a Σ17(223) grain boundary in Cu with S for its roomy atom by LDA (VASP, on a learned potential's structure) => segregation energy per defect -0.297 eV, boundary energy 0.625 J/m²
a (10-11) grain boundary in Ru with C in hole 3, in a 2-fold cell by PET-MAD (a learned potential) => segregation energy per defect -0.0957 eV, boundary energy 0.34 J/m², excess volume 0.315 Å
Ru (10-14) grain boundary with S at interstitial site 1 by r²SCAN => segregation energy per defect -2.70 eV, excess volume 0.572 Å, specific resistance 0.6163 fΩ m²
Cu Σ3(112) GB + C_i (site 1, 4× cell) by r²SCAN => segregation energy per defect -0.713 eV, boundary energy 0.496 J/m², excess volume 0.211 Å, specific resistance 0.2965 fΩ m²